First-principles data

compound  case  theory  remark  Sn-F distance at the transition state (a bond that the reaction forms) [Å]  F-H distance at the transition state (a bond that the reaction forms) [Å]  O-H distance at the transition state (a bond that the reaction forms) [Å]  F-H distance at the transition state (a bond that the reaction breaks, shorter of two) [Å]  F-H distance at the transition state (a bond that the reaction breaks, longer of two) [Å]  lower bound for the imaginary wavenumber at the transition state [1/cm]
fluorinated rutile SnO2(110), with 4.7 terminal F and 4.7 bridging F per nm²  etch step *SnF + *O + HF(g) + HF(g) → *SnF-F + *O-H + HF(g) (HF splitting its H-F bond over SnF and O, with a second HF as the proton's relay), simulation cell of 1.29 nm²  r²SCAN+rVV10  sensitive to the slab's thickness; the saddle covers only a later part of the step  2.02  1.07  1.29  1.11  1.24  588